Q: What does r²SCAN give for Bi1 Cs1 Cu1 F6 (#1)?
A: The electron m* at 10° relative to [110] is 6.8 m_0 and the electron m* at 10° relative to [1−10] is 17 m_0.

Q: What does r2SCAN+rVV10 give for Cs2PdI2Cl2 (Pmm2)?
A: The effective electron mass in the b direction is 0.57 m_0, the electron effective mass me* along the c direction is 0.77 m_0 and the a-axis electron effective mass is 12 m_0.

Q: What does r²SCAN give for tetragonal germanium(IV) oxide?
A: The effective mass of electrons in the (001) plane is 0.30 m_0 and the electron effective mass me* along the c direction is 0.23 m_0.

Q: What does r²SCAN give for Na2Ca2OsO6 (C2/m)?
A: The effective electron mass in the b direction is 30 m_0 and the electron mass in a direction 5° away from the perpendicular to the b–c plane is 34 m_0.

Q: What does r2SCAN+rVV10 give for Cu1 I4 Li2 (#111)?
A: The effective mass of electrons in the (001) plane is 2.8 m_0 and the electron effective mass me* along the c direction is 1.6 m_0.

Q: What does r2SCAN+rVV10 give for Tl3Sc2UTe6 (C2/m)?
A: The a-axis electron effective mass is 0.62 m_0, the effective electron mass in the b direction is 0.79 m_0 and the effective electron mass along c* is 12 m_0.

Task: estimate the r2SCAN+rVV10 result for Cs2 Nd1 Se4 Sm1 (#10).
Answer: electron effective mass at 3° from the normal to the ab plane 0.61 m_0 and effective mass of electrons in the plane perpendicular to that direction 0.45 m_0

Q: What does r2SCAN+rVV10 give for Ce1 Hg1 K2 S4 (#10)?
A: The effective electron mass in the b direction is 14 m_0.

Task: estimate the r²SCAN result for Ba2 Br1 F3 (#164).
Answer: effective mass of electrons in the (001) plane 0.46 m_0 and electron effective mass me* along the c direction 0.59 m_0

Q: What does r²SCAN give for AgSbOS (Pbcm)?
A: The electron effective mass me* along the c direction is 0.37 m_0, the a-axis electron effective mass is 0.85 m_0 and the effective electron mass in the b direction is 1.3 m_0.

Task: estimate the r²SCAN result for Eu2 H6 Mg1 (#164).
Answer: effective mass of electrons in the (001) plane 0.49 m_0 and electron effective mass me* along the c direction 0.65 m_0

Q: What does r2SCAN+rVV10 give for Cu2 Li2 Pa1 Te4 (#12)?
A: The effective electron mass in the b direction is 2.5 m_0, the electron mass in a direction 11° away from the perpendicular to the b–c plane is 10 m_0 and the effective mass mn* for electrons 11° away from the c axis is 23 m_0.

Q: What does r²SCAN give for Ba2PuSbO6 (I4/m)?
A: The effective mass of electrons in the (001) plane is 5.7 m_0 and the electron effective mass me* along the c direction is 1.0 m_0.

Task: estimate the r2SCAN+rVV10 result for P1 S1 Sc1 Se3 (#2).
Answer: electron m* at 12° relative to [110] 0.61 m_0, electron m* at 11° relative to [1−10] 0.68 m_0 and electron effective mass at 13° from the normal to the ab plane 6.8 m_0

Task: estimate the r2SCAN+rVV10 result for Bi2SnS4 (C2/m).
Answer: effective electron mass in the b direction 0.20 m_0, electron effective mass at 6° from the normal to the ab plane 0.32 m_0 and electron m* at 6° relative to the a axis 0.75 m_0

Q: What does r2SCAN+rVV10 give for CmTe2O5Br (#139)?
A: The effective mass of electrons in the (001) plane is 0.59 m_0 and the electron effective mass me* along the c direction is 1.1 m_0.